Simulation summary

DFT (r2SCAN) run on bcc W Σ5 (210)[001] symmetrical tilt grain boundary with Ta impurity, solute coverage of one atom per 0.90 nm² (remark: not checked against measurements) finished: ΔE_seg,FS from substitutional bulk W, minimum-energy site on either fracture surface, negative if bound = -0.32 eV